DFT results

compound & case & method & remark & result \\
\hline
amorphous InGaZnO_x (In/Ga/Zn molar ratio 1/2/1) & Zn atom (bonded to 4 O; 3.23 Å from the defect) at an O vacancy holding one H (charge +1; as H on metal; the missing O was bonded to 3 Ga; nearest metals Ga at 1.7 Å, Ga at 2.7 Å, Zn at 3.2 Å, Ga at 3.3 Å and Zn at 3.5 Å) & DFT (r2SCAN) & such values missed their lab check; a learned potential made the glass & ⁶⁷Zn C_Q 25.1 MHz; EFG tensor asymmetry 0.64 \\
low-density amorphous structure of InGaZnO4 at 5.53 grams per cubic centimetre & Zn atom (bonded to 4 O; 2.39 Å from the defect) at interstitial H (charge -1; as a hydroxyl; nearest metals Zn at 2.4 Å, Zn at 2.6 Å, In at 2.8 Å, Zn at 3.2 Å and In at 3.3 Å) & HSE06 on r²SCAN geometries & such values missed their lab check; a learned potential made the glass; metals trap two of the electrons, and in HSE06 such forms are almost never as stable as charge +1 & ⁶⁷Zn C_Q 12.9 MHz \\
amorphous InGaZnO_x (In/Ga/Zn molar ratio 1/1/2) & Zn atom (bonded to 4 O; 2.29 Å from the defect) at interstitial H (charge +1; as a hydroxyl; nearest metals Zn at 2.3 Å, Ga at 2.4 Å, Ga at 2.7 Å, Zn at 2.9 Å and Zn at 3.1 Å) & DFT (r2SCAN) & such values missed their lab check; a learned potential made the glass; includes a lasting rearrangement of the glass & ⁶⁷Zn C_Q -17.5 MHz; EFG tensor asymmetry 0.89 \\
amorphous InGaZnO_x (In/Ga/Zn molar ratio 2/1/3) & Zn atom (bonded to 4 O; 2.81 Å from the defect) at interstitial H (charge -1; as a hydroxyl; nearest metals Zn at 2.4 Å, Zn at 2.6 Å, In at 2.7 Å, In at 2.7 Å and Zn at 2.8 Å) & HSE06 on r²SCAN geometries & such values missed their lab check; a learned potential made the glass; it may ionize in a larger cell; metals trap two of the electrons, and in HSE06 such forms are almost never as stable as charge +1; includes a lasting rearrangement of the glass; the sign means little, as η is near 1 & ⁶⁷Zn C_Q -17.8 MHz \\
amorphous InGaZnO_x (In/Ga/Zn molar ratio 2/2/1) & Zn atom (bonded to 4 O; 2.32 Å from the defect) at interstitial H (charge +1; as a hydroxyl; nearest metals Zn at 2.3 Å, In at 2.5 Å, Zn at 2.6 Å, In at 2.6 Å and In at 2.8 Å) & HSE06 on r²SCAN geometries & such values missed their lab check; a learned potential made the glass & ⁶⁷Zn C_Q 17.1 MHz \\
amorphous In-Zn oxide (In:Zn = 1:1) & Zn atom (with a share of the trapped electrons; neighbours O at 2.00, 2.01 and 2.04 Å; nearest metal Zn at 2.59 Å; 1.8 Å from the defect) at an O vacancy (charge 0; the missing O was bonded to 1 In and 3 Zn; nearest metals Zn at 1.4 Å, Zn at 1.8 Å, Zn at 1.9 Å, In at 2.3 Å and Zn at 3.0 Å) & LAK on r²SCAN geometries & such values missed their lab check; a learned potential made the glass & ⁶⁷Zn C_Q 19.2 MHz; EFG tensor asymmetry 0.53 \\
amorphous InGaZnO_x (In/Ga/Zn molar ratio 2/1/1) & Zn atom (bonded to 3 O and 1 H; to 3 O without the defect; 1.69 Å from the defect) at interstitial H (charge -1; as H on metal; nearest metals Zn at 1.7 Å, Zn at 1.7 Å, In at 2.5 Å, Ga at 3.0 Å and Zn at 3.2 Å) & HSE06 on r²SCAN geometries & such values missed their lab check; a learned potential made the glass; usually not the lowest form at this charge & ⁶⁷Zn C_Q -19.2 MHz \\
amorphous InGaZnO_x (In/Ga/Zn molar ratio 1/1/4) & Zn atom (bonded to 4 O; 2.45 Å from the defect) at interstitial H (charge -1; as H on metal; nearest metals Zn at 1.7 Å, In at 2.0 Å, Zn at 2.4 Å, Zn at 3.1 Å and Ga at 3.3 Å) & HSE06 on r²SCAN geometries & such values missed their lab check; a learned potential made the glass; usually not the lowest form at this charge & ⁶⁷Zn C_Q -29.3 MHz \\
non-crystalline In-Zn oxide of metal composition In:Zn = 1:3 & Zn atom (bonded to 4 O; 2.63 Å from the defect) at interstitial H (charge +1; as a hydroxyl; nearest metals Zn at 2.3 Å, Zn at 2.4 Å, Zn at 2.4 Å, Zn at 2.6 Å and Zn at 2.6 Å) & DFT (r2SCAN) & such values missed their lab check; a learned potential made the glass & ⁶⁷Zn C_Q 10.7 MHz; EFG tensor asymmetry 0.67 \\
amorphous InGaZnO_x (In/Ga/Zn molar ratio 1/3/6) & Zn atom (bonded to 4 O; 3.49 Å from the defect) at an O vacancy holding two H (charge +2; as one H on metal and a hydroxyl; the missing O was bonded to 1 In, 1 Ga and 2 Zn; nearest metals Ga at 1.9 Å, Zn at 2.0 Å, Zn at 2.2 Å, In at 3.1 Å and Ga at 3.5 Å) & HSE06 on r²SCAN geometries & such values missed their lab check; a learned potential made the glass & ⁶⁷Zn C_Q 18.4 MHz \\
amorphous InGaZnO_x (In/Ga/Zn molar ratio 4/2/3) & Zn atom (bonded to 4 O at 1.91 to 2.12 Å), quenched structure 5, no defects & LAK on r²SCAN geometries & such values missed their lab check; a learned potential made the glass & ⁶⁷Zn C_Q 28.6 MHz \\
non-crystalline In-Zn oxide of metal composition In:Zn = 1:5 & Zn atom (neighbours O at 1.92, 1.95, 1.98 and 2.04 Å; nearest metal Zn at 2.75 Å; 2.43 Å from the defect) at interstitial H (charge +1; as a hydroxyl; nearest metals Zn at 2.4 Å, Zn at 2.4 Å, Zn at 2.6 Å, Zn at 2.7 Å and Zn at 2.7 Å) & DFT (r2SCAN) & such values missed their lab check; a learned potential made the glass & ⁶⁷Zn C_Q 17.8 MHz; EFG tensor asymmetry 0.68 \\
amorphous InGaZnO_x (In/Ga/Zn molar ratio 3/1/2) & Zn atom (bonded to 4 O; 3.45 Å from the defect) at an O vacancy (charge 0; the missing O was bonded to 2 In and 1 Ga; nearest metals In at 1.5 Å, In at 1.6 Å, Ga at 2.9 Å, Ga at 3.1 Å and In at 3.4 Å) & LAK on r²SCAN geometries & such values missed their lab check; a learned potential made the glass; it may ionize in a larger cell; includes a lasting rearrangement of the glass & ⁶⁷Zn C_Q 25.3 MHz \\
non-crystalline Ga-Zn oxide of metal composition Ga:Zn = 1:5 & Zn atom (bonded to 4 O; 3.47 Å from the defect) at an O vacancy (charge 0; the missing O was bonded to 4 Zn; nearest metals Zn at 1.4 Å, Zn at 1.9 Å, Zn at 1.9 Å, Ga at 3.3 Å and Zn at 3.5 Å) & LAK on r²SCAN geometries & such values missed their lab check; a learned potential made the glass & ⁶⁷Zn C_Q 15.5 MHz \\